DFT results

formula	space group	system	method	remark	log10 of the vacancies per host atom needed to trap half of the B (100 °C)	log10 of the vacancies per host atom needed to trap half of the B (400 °C)	log10 of the vacancies per host atom needed to trap half of the B (800 °C)
cubic gold dialuminide	#225	B bound to the Au vacancy	RPBE on rescaled r2SCAN geometries	not checked against measurements; the lowest interstitial has a host atom off its site, which may take a high barrier to reach	-44.5	-24.5	-15.3